organosilicate glass (SiCOH) with two methyl groups to three Si (modelled as Si27C18O45H54), reaction Si-CH3 + H2S → Si-SH + CH4 of one molecule with one Si-CH3 bond, at one 1.83 Å bond picked as typical, with the attacked Si bonded to 3 O and 1 C, and the leaving C to 3 H and 1 Si at angles of 109°, 110° and 113° to the bond by r2SCAN+rVV10 (remark: not checked against measurements; the glass is a bond-switching model) → energy of the molecule beside the bond before it reacts (relative to the free gas and the empty glass) -0.42 eV
PSG with a 1:8 P:Si atomic ratio (modeled as Si32P4O74), reaction P=O + HF → P(F)-OH of one molecule with one P=O bond, at one 1.46 Å bond picked as typical, with the attacked P bonded to 4 O, and the double bond's O to 1 P by PBE0-D3(BJ) on r2SCAN+rVV10 geometries (remark: not checked against measurements; the glass is a bond-switching model) → energy of the molecule beside the bond before it reacts (relative to the free gas and the empty glass) -0.54 eV